a single Ti adatom at a close-packed step of Cu(100) by transition-state theory on PBEsol with r2SCAN+rVV10's prefactor (remark: the same calculation in r2SCAN+rVV10 missed its lab check on barriers) → intralayer hop rate per path on the terrace, 25 °C 1300 s⁻¹, intralayer hop rate per path on the terrace, 100 °C 100000 s⁻¹, intralayer hop rate per path on the terrace, 250 °C 1.5e+07 s⁻¹, intralayer hop rate per path on the terrace, 400 °C 2.3e+08 s⁻¹
single Ta adatom at an A step (with a square microfacet) of Ru(0001) by transition-state theory on PBEsol (remark: the same calculation in r2SCAN+rVV10 missed its lab check on barriers) → intralayer hop rate per path on the terrace, 25 °C 10000 s⁻¹, intralayer hop rate per path on the terrace, 100 °C 490000 s⁻¹, intralayer hop rate per path on the terrace, 250 °C 3.9e+07 s⁻¹, intralayer hop rate per path on the terrace, 400 °C 4.4e+08 s⁻¹
single Ir adatom at an A-type step on Ir(111) with 50% Co in the edge row, at every other site by transition-state theory on RPBE with PBEsol's prefactor (remark: the same calculation in r2SCAN+rVV10 missed its lab check on barriers; the adatom is metastable, as it's lower once it enters or rearranges the surface; the added element's arrangement is assumed) → intralayer hop rate per path on the terrace, 25 °C 420000 s⁻¹, intralayer hop rate per path on the terrace, 100 °C 9.8e+06 s⁻¹, intralayer hop rate per path on the terrace, 250 °C 3.6e+08 s⁻¹, intralayer hop rate per path on the terrace, 400 °C 2.6e+09 s⁻¹
single Rh adatom at an A-type step on Rh(111) with 50% Cu in the edge row, at every other site by transition-state theory on RPBE with PBEsol's prefactor (remark: the same calculation in r2SCAN+rVV10 missed its lab check on barriers; the added element's arrangement is assumed) → intralayer hop rate per path on the terrace, 25 °C 3.6e+09 s⁻¹, intralayer hop rate per path on the terrace, 100 °C 1.3e+10 s⁻¹, intralayer hop rate per path on the terrace, 250 °C 6e+10 s⁻¹